DFT results

r²SCAN+rVV10 gives ordered SnMoS1.5Se2.5 (P3m1) a formation energy from the elements of -0.4 eV atom⁻¹.
PBEsol predicts that ordered BeGe0.5Si0.5Sb2 (I-4) has a formation energy from the elements of 0.1 eV atom⁻¹.
HSE06 gives Ba5SnS6 (C2/m) a cell volume per atom of 32 A^3/atom.
SevenNet-l3i5 (machine-learned potential) predicts that SrMgAg4Sn2 (R-3m) has a formation energy from the elements of -0.2 eV atom⁻¹.
SG4 gives Ca8Cu (Fm-3m) an isotropic aggregate V_P of 4.234 km/s, a polycrystalline shear wave velocity of 2.342 km/s and a Θ_D (elastic) of 230.3 K.
vdW-DF2 predicts that Li2MgCl2Br2 (Cmmm) (remark: doubtful) has a hole effective mass (harmonic mean over directions) of 1.213 mₑ.
MACE-MPA-0 (machine-learned potential) predicts that PtNi2Si (I-4m2) has a lowest optical-branch frequency at the BZ center (negative for an imaginary mode) of 103.5 cm^-1.
rMGGAC predicts that Pd4Co5 (I4/mmm) (NSP calculation) has a density of states within about 0.2 eV of the Fermi energy of 2.076 states/eV per atom.